* amorphous Ga-Zn oxide (Ga:Zn = 2:1), Ga atom (bonded to 4 O at 1.79 to 1.99 Å), defect-free, quenched sample 4: r²SCAN with semicore states (remark: such values missed their lab check; a learned potential made the glass) ⁷¹Ga NMR quadrupolar coupling parameter C_Q -33.7 MHz
* the gas-phase oxidative addition Rh(acac)(cod) + N2H4 → Rh(acac)(NH2)2(cod), acac: acetylacetonate, cod: 1,5-cyclooctadiene: transition-state theory with Eckart tunneling on r²SCAN-D4//ωB97X-D3(BJ) (remark: the same calculation in ωB97M-V missed its lab check on rates; spin-contaminated; may be far slower at low pressure) log10 of the bimolecular rate constant in cm³/(molecule·s) at 100 °C (high-pressure limit) -36.8, log10 of the bimolecular rate constant in cm³/(molecule·s) at 200 °C (high-pressure limit) -32.1, log10 of the bimolecular rate constant in cm³/(molecule·s) at 300 °C (high-pressure limit) -29.0, log10 of the bimolecular rate constant in cm³/(molecule·s) at 400 °C (high-pressure limit) -26.8
* V_O defect in the vicinity of the interface between HfO2 and the Ga-terminated (001) surface of GaAs, 0.1 Å into the GaAs from interface 1, the upper cation-terminated (001) face of GaAs against HfO2, total charge 0, reaction: the O vacancy + H2 → 2 H on its cations: HSE06 + transition-state theory with a kT/h prefactor (remark: one path at one site in one model; not checked against measurements) log10 of the zero-point-energy-corrected forward reaction frequency in Hz (s⁻¹) at 125 °C -5.7, log10 of the zero-point-energy-corrected forward reaction frequency in Hz (s⁻¹) at 400 °C 2.1
* Re [P63/mmc, no. 194], vacancy-mediated migration of cadmium, substituting for Re, as a complex with a vacant Re site: optB86b-vdW on r²SCAN geometries (remark: the same calculation in r2SCAN missed its lab check on differences between solutes) Q with thermal equilibrium vacancies 4.77 eV, Ea for diffusion at constant cv 1.43 eV
* amorphous gallium-zinc oxide (1:5 Ga:Zn), interstitial H (charge 0; as H on metal; nearest metals Zn at 1.7 Å, Zn at 1.7 Å, Ga at 2.9 Å, Zn at 3.0 Å and Zn at 3.1 Å): HSE06 (remark: not checked against measurements; a learned potential made the glass; the structure isn't a minimum in HSE06) ½[ε(q+1/q) − ε(q/q−1)], positive if this form is never stable, counting only the hydride at -1 2.26 eV
* added Zn atom in a-TiB2, seeded in the largest open-volume sites and relaxed, site-averaged: r²SCAN (remark: not checked against measurements; a learned potential made the glass; the glass settled further at some sites; an estimate, as the glass settled further at some sites) incorporation energy with respect to bulk Zn 0.37 eV
* the reaction Ru(tmm)(CO)3(g) + Al(C2H5)3(g) → RuAl(s) + 5/2 CH3CCH(g) + 5/4 C2H4(g) + 3 CO(g) + 3 H2(g), tmm: trimethylenemethane: CCSD(T) with measured sublimation enthalpies and rev-vdW-DF2's formation energy of the solid reaction enthalpy at 298 K 5.56 eV
* vitreous GeSe2, reaction Se-Se + H2S → Se-SH + H-Se of one molecule with one Se-Se bond, on average for 3 bonds taken as representative: r²SCAN+rVV10 (remark: barely checked against measurements; a learned potential made the glass; probably about 0.2 eV too low, to judge by coupled cluster on molecules; many such bonds gave no path; a higher saddle may lie on the way; at some sites a higher saddle may lie on the way) saddle-point energy (isolated molecule + pristine glass taken as zero) 1.44 eV, ETS − E(lowest state of the molecule beside the bond) 1.75 eV
* In-Ga-Zn oxide (amorphous, 5:1:6 metal atomic ratio), In atom (bonded to 5 O; 2.16 Å from the defect) at an O vacancy with one H 2.5 Å away (charge -1; as H on metal; the missing O was bonded to 3 In; the metals nearest to the vacant site are In at 1.9 Å, In at 2.2 Å, In at 2.4 Å, In at 2.5 Å and Ga at 3.6 Å): r²SCAN (remark: not checked against measurements; a learned potential made the glass; it may ionize in a larger cell; metals trap two of the electrons, and in HSE06 such forms are almost never as stable as charge +1; includes a lasting rearrangement of the glass; without the cell's charged background, about 0.2 eV higher per unit of positive charge; with the core hole its sign may differ) In 1s XPS binding energy shift (initial-state approximation) referenced to the mean of all In sites in the defect-free film 0.10 eV, In 1s binding energy shift in the initial-state approximation, relative to the same atom without the defect 0.06 eV
* monoclinic ZrO2 [P21/c], Ge on Zr's site next to Nb on Zr's site, in its lowest form at each charge: HSE06 (remark: not checked against measurements) Ω_rel for q = -2 with EF at the valence-band maximum 6.6 Å³, relaxation volume in charge state -2 with the Fermi level at the conduction band minimum 7.7 Å³
* Si0.5Ge0.5(100)-(2×1) slab whose dimer atoms each carry one H, C atom (in C4H9O; bonded to 3 H and C; one of 3 alike) of reacted tBuOH (split into C4H9O (on Si) and H (on Ge)), at a coverage of 0.82/nm²: PBEsol ΔSCF on r²SCAN+rVV10 geometries (remark: not checked against measurements; one random arrangement of the alloy; other products may be lower) core-level C 1s binding-energy shift (relative to C bonded to 3 H and C in gaseous tBuOH) -1.04 eV
* Co(CH2CHCH2)(CO)3* → Co(CH2CHCH)(CO)3* + H* elementary reaction on Si-terminated CoSi2 ((111) facet) with an H precoverage of 8.1 per nm², periodic surface cell of 1.49 square nanometres: optB88-vdW//rev-vdW-DF2 (remark: the same calculation in rev-vdW-DF2 missed its lab check on clean surfaces' barriers; the layer has a lower arrangement that the search missed; the barrier may be far too high, as the path may not begin at the reactant's lowest pose; it binds differently on the clean surface) change in apparent activation energy relative to the clean surface, both measured from the gas phase 0.07 eV